Relaxed structures from a DFT study of Pd on Ir's site at the 1/2⟨110⟩ 60° dislocation in Ir (Fm-3m)

They can include metastable forms and reference structures, such as a clean host or a free molecule. Learned potentials proposed many of the starting structures, and made any amorphous part.

The defect in the dipole's cell (Ir629Pd), relaxed in PBEsol with the first 417 atoms held:
630
Lattice="41.2196 0 -0.6772 1.2199 26.5685 0.7014 0 0 8.1259" pbc="T T T"
Ir 34.02 0.874 -0.262
Ir 29.19 1.041 -0.292
Ir 24.336 1.26 -0.314
Ir 38.848 0.854 -0.192
Ir 35.643 3.057 -0.193
Ir 30.854 3.17 -0.224
Ir 26.027 3.374 -0.24
Ir 32.51 5.323 -0.163
Ir 27.737 5.492 -0.171
Ir 22.82 5.698 -0.175
Ir 40.429 3.069 -0.131
Ir 37.247 5.254 -0.142
Ir 24.94 7.872 -0.109
Ir 20.484 8.04 -0.073
Ir 26.536 10.019 -0.053
Ir 16.011 7.983 0.024
Ir 21.998 10.23 -0.01
Ir 23.564 12.403 0.025
Ir 17.475 10.246 0.074
Ir 19.005 12.484 0.07
Ir 15.953 14.682 0.139
Ir 20.551 14.695 0.09
Ir 22.118 16.889 0.12
Ir 12.946 10.178 0.213
Ir 14.444 12.432 0.158
Ir 11.351 14.57 0.23
Ir 23.715 19.074 0.159
Ir 25.382 21.24 0.206
Ir 11.497 7.925 0.259
Ir 9.859 12.287 0.304
Ir 27.056 23.379 0.269
Ir 28.732 25.497 0.338
Ir 23.893 25.694 0.313
Ir 8.376 9.992 0.387
Ir 5.27 12.09 0.448
Ir 6.76 14.384 0.36
Ir 2.274 7.549 0.544
Ir 6.922 7.704 0.468
Ir 3.773 9.811 0.503
Ir 2.463 0.949 0.604
Ir 3.997 3.19 0.607
Ir 0.762 5.301 0.563
Ir 5.506 5.436 0.586
Ir 7.292 1.122 0.678
Ir 8.803 3.365 0.669
Ir 10.305 5.602 0.677
Ir 12.145 1.304 0.775
Ir 17.028 1.386 0.948
Ir 13.699 3.519 0.879
Ir 21.9 1.357 1.022
Ir 18.641 3.585 1.041
Ir 36.431 0.846 1.119
Ir 31.609 0.943 1.074
Ir 26.766 1.15 1.052
Ir 33.252 3.097 1.143
Ir 28.447 3.265 1.122
Ir 23.597 3.489 1.104
Ir 15.245 5.711 1.092
Ir 38.034 3.048 1.187
Ir 34.88 5.274 1.2
Ir 39.614 5.263 1.228
Ir 30.131 5.398 1.186
Ir 25.317 5.599 1.183
Ir 20.22 5.746 1.175
Ir 27.206 7.746 1.238
Ir 18.258 8.008 1.315
Ir 22.705 7.995 1.259
Ir 24.265 10.141 1.319
Ir 2.131 25.277 1.271
Ir 19.733 10.259 1.379
Ir 21.284 12.469 1.398
Ir 22.851 14.649 1.43
Ir 5.482 23.209 1.39
Ir 6.988 25.452 1.382
Ir 13.752 7.978 1.495
Ir 15.216 10.219 1.49
Ir 16.726 12.467 1.462
Ir 13.652 14.636 1.533
Ir 18.251 14.704 1.465
Ir 24.428 16.827 1.468
Ir 15.171 16.891 1.512
Ir 19.802 16.921 1.481
Ir 12.038 19.034 1.535
Ir 16.707 19.131 1.51
Ir 21.382 19.122 1.511
Ir 8.789 21.141 1.481
Ir 13.537 21.285 1.504
Ir 18.272 21.353 1.531
Ir 10.291 23.387 1.456
Ir 15.081 23.522 1.514
Ir 11.82 25.629 1.454
Ir 12.154 12.372 1.579
Ir 9.054 14.484 1.645
Ir 10.546 16.768 1.584
Ir 7.398 18.868 1.626
Ir 23.007 21.306 1.554
Ir 24.653 23.467 1.613
Ir 19.867 23.557 1.579
Ir 16.652 25.742 1.564
Ir 21.483 25.749 1.647
Ir 9.222 7.81 1.74
Ir 10.664 10.097 1.656
Ir 7.565 12.187 1.735
Ir 5.95 16.577 1.71
Ir 26.309 25.604 1.682
Ir 6.079 9.893 1.807
Ir 0.049 0.886 1.904
Ir 1.602 3.119 1.934
Ir 3.131 5.362 1.928
Ir 4.603 7.618 1.871
Ir 4.875 1.031 1.997
Ir 6.399 3.274 1.99
Ir 7.892 5.521 1.958
Ir 9.719 1.218 2.072
Ir 11.224 3.461 2.081
Ir 14.583 1.353 2.225
Ir 19.468 1.397 2.347
Ir 16.165 3.555 2.34
Ir 12.782 5.647 2.277
Ir 34.02 0.874 2.447
Ir 29.19 1.041 2.416
Ir 24.336 1.26 2.395
Ir 21.138 3.581 2.435
Ir 38.848 0.854 2.517
Ir 35.643 3.057 2.515
Ir 30.854 3.17 2.485
Ir 26.027 3.374 2.469
Ir 32.51 5.323 2.546
Ir 27.737 5.492 2.538
Ir 17.706 5.741 2.507
Ir 22.82 5.698 2.534
Ir 40.429 3.069 2.577
Ir 37.247 5.254 2.567
Ir 24.94 7.872 2.6
Ir 20.484 8.04 2.636
Ir 16.011 7.983 2.732
Ir 26.536 10.019 2.656
Ir 21.998 10.23 2.698
Ir 23.564 12.403 2.733
Ir 4.559 25.355 2.693
Ir 17.475 10.246 2.783
Ir 19.005 12.484 2.778
Ir 15.953 14.682 2.848
Ir 20.551 14.695 2.799
Ir 17.486 16.921 2.847
Ir 22.118 16.889 2.828
Ir 6.395 21.055 2.807
Ir 11.166 21.22 2.848
Ir 7.888 23.301 2.78
Ir 12.688 23.464 2.837
Ir 9.407 25.544 2.772
Ir 12.946 10.178 2.922
Ir 14.444 12.432 2.867
Ir 11.351 14.57 2.938
Ir 12.857 16.839 2.896
Ir 9.711 18.96 2.923
Ir 14.371 19.093 2.871
Ir 19.045 19.142 2.863
Ir 23.715 19.074 2.867
Ir 25.382 21.24 2.915
Ir 15.905 21.333 2.87
Ir 20.639 21.343 2.898
Ir 17.475 23.554 2.904
Ir 14.233 25.7 2.857
Ir 11.497 7.925 2.968
Ir 9.859 12.287 3.013
Ir 8.244 16.68 2.993
Ir 27.056 23.379 2.977
Ir 22.258 23.529 2.953
Ir 28.732 25.497 3.046
Ir 23.893 25.694 3.022
Ir 19.07 25.762 2.969
Ir 8.376 9.992 3.096
Ir 6.76 14.384 3.069
Ir 6.922 7.704 3.177
Ir 3.773 9.811 3.212
Ir 5.27 12.09 3.156
Ir 2.463 0.949 3.312
Ir 3.997 3.19 3.316
Ir 0.762 5.301 3.272
Ir 5.506 5.436 3.295
Ir 2.274 7.549 3.253
Ir 7.292 1.122 3.386
Ir 8.803 3.365 3.377
Ir 10.305 5.602 3.386
Ir 12.145 1.304 3.484
Ir 13.699 3.519 3.587
Ir 17.028 1.386 3.657
Ir 21.9 1.357 3.731
Ir 18.641 3.585 3.749
Ir 36.431 0.846 3.828
Ir 31.609 0.943 3.783
Ir 26.766 1.15 3.761
Ir 28.447 3.265 3.831
Ir 23.597 3.489 3.813
Ir 15.245 5.711 3.801
Ir 38.034 3.048 3.895
Ir 33.252 3.097 3.852
Ir 34.88 5.274 3.908
Ir 39.614 5.263 3.937
Ir 30.131 5.398 3.894
Ir 25.317 5.599 3.892
Ir 20.22 5.746 3.883
Ir 27.206 7.746 3.947
Ir 18.258 8.008 4.023
Ir 22.705 7.995 3.968
Ir 24.265 10.141 4.028
Ir 2.131 25.277 3.98
Ir 19.733 10.259 4.088
Ir 21.284 12.469 4.106
Ir 22.851 14.649 4.139
Ir 5.482 23.209 4.098
Ir 6.988 25.452 4.091
Ir 13.752 7.978 4.203
Ir 15.216 10.219 4.199
Ir 16.726 12.467 4.17
Ir 13.652 14.636 4.241
Ir 18.251 14.704 4.174
Ir 24.428 16.827 4.177
Ir 15.171 16.891 4.221
Ir 19.802 16.921 4.19
Ir 12.038 19.034 4.244
Ir 16.707 19.132 4.218
Ir 21.382 19.122 4.219
Ir 8.789 21.141 4.19
Ir 13.537 21.285 4.213
Ir 18.272 21.353 4.239
Ir 10.291 23.387 4.164
Ir 15.081 23.522 4.222
Ir 11.82 25.629 4.163
Ir 12.154 12.372 4.288
Ir 10.546 16.768 4.292
Ir 7.398 18.868 4.335
Ir 23.007 21.306 4.263
Ir 24.653 23.467 4.322
Ir 19.867 23.557 4.287
Ir 16.652 25.742 4.273
Ir 9.222 7.81 4.449
Ir 10.664 10.097 4.365
Ir 7.565 12.187 4.444
Ir 9.054 14.484 4.353
Ir 5.95 16.577 4.419
Ir 26.309 25.604 4.39
Ir 21.483 25.749 4.355
Ir 6.079 9.893 4.516
Ir 0.049 0.886 4.613
Ir 1.602 3.119 4.642
Ir 3.131 5.362 4.637
Ir 4.603 7.618 4.579
Ir 4.875 1.031 4.705
Ir 6.399 3.274 4.699
Ir 7.892 5.521 4.667
Ir 9.719 1.218 4.78
Ir 11.224 3.461 4.79
Ir 14.583 1.353 4.933
Ir 16.165 3.555 5.048
Ir 12.782 5.647 4.985
Ir 29.19 1.041 5.125
Ir 24.336 1.26 5.103
Ir 19.468 1.397 5.056
Ir 21.138 3.581 5.144
Ir 34.02 0.874 5.156
Ir 38.848 0.854 5.226
Ir 35.643 3.057 5.224
Ir 30.854 3.17 5.194
Ir 26.027 3.374 5.178
Ir 27.737 5.492 5.246
Ir 17.706 5.741 5.216
Ir 22.82 5.698 5.243
Ir 40.429 3.069 5.286
Ir 32.51 5.323 5.254
Ir 37.247 5.254 5.275
Ir 24.94 7.872 5.308
Ir 20.484 8.04 5.344
Ir 16.011 7.983 5.441
Ir 26.536 10.019 5.365
Ir 21.998 10.23 5.407
Ir 23.564 12.403 5.442
Ir 4.559 25.355 5.402
Ir 17.475 10.246 5.492
Ir 19.005 12.484 5.487
Ir 20.551 14.695 5.508
Ir 22.118 16.889 5.537
Ir 6.395 21.055 5.516
Ir 7.888 23.301 5.489
Ir 12.688 23.464 5.546
Ir 9.407 25.544 5.481
Ir 12.946 10.178 5.63
Ir 14.444 12.432 5.576
Ir 11.351 14.57 5.647
Ir 15.953 14.682 5.556
Ir 12.857 16.839 5.605
Ir 17.486 16.921 5.556
Ir 9.711 18.96 5.631
Ir 14.371 19.093 5.58
Ir 19.045 19.142 5.572
Ir 23.715 19.074 5.576
Ir 11.166 21.22 5.557
Ir 25.382 21.24 5.623
Ir 15.905 21.333 5.579
Ir 20.639 21.343 5.607
Ir 17.475 23.554 5.613
Ir 14.233 25.7 5.565
Ir 11.497 7.925 5.676
Ir 9.859 12.287 5.722
Ir 8.244 16.68 5.702
Ir 27.056 23.379 5.686
Ir 22.258 23.529 5.662
Ir 23.893 25.694 5.73
Ir 19.07 25.762 5.678
Ir 8.376 9.992 5.804
Ir 6.76 14.384 5.778
Ir 28.732 25.497 5.755
Ir 6.922 7.704 5.885
Ir 3.773 9.811 5.921
Ir 5.27 12.09 5.865
Ir 2.463 0.949 6.021
Ir 3.997 3.19 6.024
Ir 0.762 5.301 5.981
Ir 5.506 5.436 6.003
Ir 2.274 7.549 5.961
Ir 7.292 1.122 6.095
Ir 8.803 3.365 6.086
Ir 10.305 5.602 6.094
Ir 12.145 1.304 6.192
Ir 13.699 3.519 6.296
Ir 17.028 1.386 6.366
Ir 21.9 1.357 6.439
Ir 36.431 0.846 6.537
Ir 31.609 0.943 6.492
Ir 26.766 1.15 6.47
Ir 28.447 3.265 6.539
Ir 23.597 3.489 6.521
Ir 18.641 3.585 6.458
Ir 15.245 5.711 6.509
Ir 38.034 3.048 6.604
Ir 33.252 3.097 6.561
Ir 34.88 5.274 6.617
Ir 39.614 5.263 6.645
Ir 30.131 5.398 6.603
Ir 25.317 5.599 6.6
Ir 20.22 5.746 6.592
Ir 27.206 7.746 6.655
Ir 18.258 8.008 6.732
Ir 22.705 7.995 6.677
Ir 24.265 10.141 6.737
Ir 2.131 25.277 6.689
Ir 19.733 10.259 6.796
Ir 21.284 12.469 6.815
Ir 22.851 14.649 6.848
Ir 5.482 23.209 6.807
Ir 6.988 25.452 6.799
Ir 13.752 7.978 6.912
Ir 15.216 10.219 6.908
Ir 16.726 12.467 6.879
Ir 18.251 14.704 6.882
Ir 24.428 16.827 6.886
Ir 15.171 16.891 6.929
Ir 19.802 16.921 6.899
Ir 16.707 19.132 6.927
Ir 21.382 19.122 6.928
Ir 8.789 21.141 6.899
Ir 13.537 21.285 6.922
Ir 18.272 21.353 6.948
Ir 10.291 23.387 6.873
Ir 15.081 23.522 6.931
Ir 11.82 25.629 6.871
Ir 12.154 12.372 6.997
Ir 13.652 14.636 6.95
Ir 10.546 16.768 7.001
Ir 7.398 18.868 7.043
Ir 12.038 19.034 6.952
Ir 23.007 21.306 6.971
Ir 24.653 23.467 7.03
Ir 19.867 23.557 6.996
Ir 16.652 25.742 6.982
Ir 10.664 10.097 7.074
Ir 9.054 14.484 7.062
Ir 5.95 16.577 7.128
Ir 26.309 25.604 7.099
Ir 21.483 25.749 7.064
Ir 9.222 7.81 7.158
Ir 6.079 9.893 7.224
Ir 7.565 12.187 7.153
Ir 0.049 0.886 7.322
Ir 3.131 5.362 7.346
Ir 4.603 7.618 7.288
Ir 4.875 1.031 7.414
Ir 1.602 3.119 7.351
Ir 6.399 3.274 7.407
Ir 7.892 5.521 7.376
Ir 9.719 1.218 7.489
Ir 11.224 3.461 7.498
Ir 14.583 1.353 7.642
Ir 12.782 5.647 7.694
Ir 19.468 1.397 7.765
Ir 16.165 3.555 7.757
Ir 21.138 3.581 7.852
Ir 17.706 5.741 7.925
Ir 4.559 25.355 8.11
Ir 6.395 21.055 8.225
Ir 7.888 23.301 8.198
Ir 9.407 25.544 8.19
Ir 12.857 16.839 8.313
Ir 17.486 16.921 8.265
Ir 9.711 18.96 8.34
Ir 14.371 19.093 8.289
Ir 19.045 19.142 8.28
Ir 11.166 21.22 8.266
Ir 15.905 21.333 8.287
Ir 20.639 21.343 8.316
Ir 12.688 23.464 8.254
Ir 17.475 23.554 8.321
Ir 14.233 25.7 8.274
Ir 8.244 16.68 8.411
Ir 22.258 23.529 8.371
Ir 19.07 25.762 8.387
Ir 34.147 7.499 -0.119
Ir 38.822 7.468 -0.115
Ir 29.501 7.639 -0.12
Ir 35.734 9.692 -0.086
Ir 40.366 9.702 -0.111
Ir 31.115 9.813 -0.073
Ir 37.291 11.899 -0.065
Ir 38.815 14.139 -0.054
Ir 40.337 16.379 -0.075
Ir 41.804 18.628 -0.056
Ir 32.694 11.985 -0.033
Ir 28.118 12.183 -0.007
Ir 34.261 14.137 -0.001
Ir 29.71 14.351 0.036
Pd 35.818 16.344 0.028
Ir 25.146 14.571 0.064
Ir 31.291 16.509 0.082
Ir 26.728 16.741 0.108
Ir 32.871 18.642 0.14
Ir 37.296 18.616 0.097
Ir 28.342 18.902 0.158
Ir 35.231 20.876 0.218
Ir 30.176 21.049 0.212
Ir 40.239 20.884 0.27
Ir 36.835 23.02 0.339
Ir 31.897 23.159 0.286
Ir 3.663 16.477 0.445
Ir 38.464 25.215 0.426
Ir 33.593 25.282 0.365
Ir 2.171 14.211 0.516
Ir 41.78 23.075 0.464
Ir 0.671 11.952 0.552
Ir 36.484 7.468 1.238
Ir 41.159 7.496 1.234
Ir 31.818 7.558 1.234
Ir 33.42 9.735 1.276
Ir 38.052 9.679 1.259
Ir 28.818 9.904 1.289
Ir 34.991 11.918 1.308
Ir 39.591 11.913 1.263
Ir 30.401 12.073 1.334
Ir 36.546 14.107 1.337
Ir 41.103 14.158 1.252
Ir 38.087 16.358 1.339
Ir 3.972 20.985 1.344
Ir 25.841 12.3 1.363
Ir 31.988 14.24 1.374
Ir 27.432 14.467 1.406
Ir 33.55 16.409 1.426
Ir 39.547 18.62 1.396
Ir 29.015 16.632 1.452
Ir 35.086 18.595 1.496
Ir 30.621 18.787 1.506
Ir 26.037 19.001 1.514
Ir 32.637 20.939 1.567
Ir 37.772 20.863 1.592
Ir 27.769 21.152 1.565
Ir 29.47 23.274 1.631
Ir 39.318 23.042 1.74
Ir 34.338 23.055 1.658
Ir 36.027 25.218 1.744
Ir 31.159 25.387 1.703
Ir 4.465 14.287 1.794
Ir 40.908 25.242 1.845
Ir 1.461 9.747 1.895
Ir 2.971 12.011 1.86
Ir 1.385 16.411 1.887
Ir 2.838 18.653 1.852
Ir 1.475 20.936 2.419
Ir 34.148 7.5 2.59
Ir 38.822 7.466 2.593
Ir 29.502 7.641 2.589
Ir 35.734 9.69 2.623
Ir 40.366 9.701 2.597
Ir 31.113 9.809 2.636
Ir 37.292 11.902 2.64
Ir 40.336 16.377 2.627
Ir 32.692 11.983 2.677
Ir 28.118 12.183 2.701
Ir 38.823 14.134 2.652
Ir 34.268 14.16 2.704
Ir 29.71 14.35 2.744
Ir 41.804 18.628 2.652
Ir 3.045 23.114 2.666
Ir 25.146 14.571 2.773
Ir 35.82 16.357 2.756
Ir 31.291 16.509 2.787
Ir 26.727 16.741 2.816
Ir 37.312 18.572 2.792
Ir 32.86 18.651 2.854
Ir 28.342 18.902 2.867
Ir 35.213 20.88 2.928
Ir 30.177 21.048 2.92
Ir 40.238 20.883 2.979
Ir 36.83 23.014 3.048
Ir 31.897 23.16 2.995
Ir 5.105 18.754 3.079
Ir 38.462 25.213 3.135
Ir 33.594 25.283 3.072
Ir 2.171 14.211 3.224
Ir 3.664 16.476 3.153
Ir 41.779 23.074 3.172
Ir 0.67 11.952 3.261
Ir 36.485 7.469 3.947
Ir 41.159 7.497 3.943
Ir 31.818 7.558 3.943
Ir 33.42 9.737 3.984
Ir 38.049 9.689 3.967
Ir 28.818 9.905 3.998
Ir 34.991 11.923 4.016
Ir 39.591 11.914 3.972
Ir 30.401 12.074 4.043
Ir 36.546 14.122 4.038
Ir 41.105 14.159 3.961
Ir 38.087 16.352 4.043
Ir 25.842 12.3 4.071
Ir 31.987 14.237 4.083
Ir 27.432 14.468 4.114
Ir 33.554 16.406 4.126
Ir 39.548 18.622 4.107
Ir 3.973 20.984 4.054
Ir 29.022 16.631 4.16
Ir 35.089 18.581 4.189
Ir 30.618 18.786 4.218
Ir 26.038 19 4.222
Ir 32.638 20.942 4.276
Ir 37.768 20.855 4.294
Ir 27.77 21.152 4.273
Ir 29.471 23.274 4.34
Ir 39.316 23.04 4.448
Ir 34.342 23.054 4.367
Ir 31.159 25.386 4.412
Ir 4.465 14.287 4.503
Ir 36.027 25.219 4.453
Ir 1.461 9.747 4.604
Ir 2.972 12.011 4.568
Ir 1.377 16.411 4.596
Ir 2.838 18.651 4.56
Ir 40.907 25.241 4.553
Ir 1.477 20.935 5.128
Ir 34.148 7.5 5.299
Ir 38.822 7.467 5.302
Ir 29.502 7.641 5.298
Ir 35.734 9.691 5.331
Ir 40.366 9.702 5.305
Ir 31.113 9.809 5.344
Ir 40.338 16.377 5.346
Ir 37.292 11.899 5.353
Ir 32.692 11.982 5.384
Ir 28.118 12.183 5.411
Ir 38.825 14.13 5.36
Ir 34.267 14.159 5.424
Ir 35.827 16.346 5.424
Ir 41.804 18.627 5.362
Ir 3.046 23.114 5.375
Ir 29.709 14.351 5.454
Ir 25.146 14.57 5.481
Ir 31.292 16.51 5.505
Ir 26.727 16.741 5.525
Ir 37.309 18.573 5.517
Ir 32.865 18.651 5.56
Ir 28.341 18.902 5.576
Ir 35.205 20.876 5.644
Ir 30.176 21.048 5.629
Ir 40.239 20.881 5.688
Ir 31.897 23.16 5.703
Ir 5.105 18.755 5.788
Ir 36.827 23.011 5.755
Ir 38.46 25.213 5.843
Ir 33.594 25.283 5.783
Ir 2.171 14.211 5.932
Ir 3.664 16.476 5.862
Ir 41.78 23.073 5.881
Ir 0.67 11.952 5.97
Ir 36.484 7.468 6.655
Ir 41.159 7.496 6.652
Ir 31.817 7.557 6.652
Ir 33.419 9.734 6.692
Ir 38.051 9.68 6.676
Ir 28.818 9.904 6.707
Ir 34.991 11.919 6.723
Ir 39.591 11.913 6.682
Ir 36.551 14.098 6.733
Ir 41.103 14.159 6.672
Ir 38.09 16.349 6.742
Ir 30.4 12.073 6.751
Ir 25.841 12.3 6.78
Ir 31.987 14.24 6.791
Ir 27.432 14.467 6.823
Ir 33.551 16.403 6.825
Ir 39.545 18.617 6.818
Ir 3.973 20.985 6.762
Ir 29.014 16.632 6.869
Ir 35.096 18.584 6.892
Ir 30.621 18.787 6.926
Ir 26.037 19.001 6.931
Ir 32.634 20.938 6.986
Ir 37.777 20.866 6.999
Ir 27.769 21.152 6.982
Ir 29.47 23.274 7.048
Ir 34.337 23.053 7.077
Ir 31.159 25.387 7.121
Ir 4.465 14.287 7.211
Ir 39.32 23.044 7.157
Ir 36.026 25.218 7.162
Ir 1.461 9.747 7.312
Ir 2.971 12.011 7.277
Ir 1.385 16.41 7.303
Ir 2.839 18.653 7.268
Ir 40.908 25.242 7.261
Ir 1.478 20.936 7.836
Ir 3.046 23.114 8.083
Ir 5.105 18.755 8.497
